- SnTiZr (space group P4/nmm, No. 129), (001) surface, 7.7 Å thick layer: r2SCAN+SOC surface formation energy 1.26 J/m2
- S4SnTi (space group P2_1/c, No. 14), (001) surface, 6.1 Å thick layer: LDA surface formation energy 0.07 J/m2